BaAg$_{2}$SiTe$_{2}$S$_{2}$ (C2) | r2SCAN+rVV10 | ΔE$_{f}$ -0.8 eV/atom
Rh$_{5}$Pt (P4/mmm) | r2SCAN meta-GGA | ρ × λ (worst axis) 4.44 ×10⁻¹⁶ Ω m²